{"compound": "SnPtS2Se2", "space_group": "P2/m, #10", "system": "free-standing 2D crystal, 2-layer slab", "method": "PBE+D3(BJ)", "electron band mass [m₀]": 1.25}
{"compound": "β-Pt2Si", "system": "(10-10) facet, 5.6 Å slab", "method": "PET-OMAD-S (machine-learned potential)", "surface energy σ [J m-2]": 1.83}
{"compound": "InGaSc2O6", "space_group": "Cm", "method": "mBJ", "remark": "doubtful", "hole effective mass (harmonic mean over directions) [m₀]": 4.118}
{"compound": "InGa3AlP5", "space_group": "R3m, #160", "system": "(11-20) facet, 7.8 Å slab", "method": "HSE", "electron affinity [eV]": 3.84}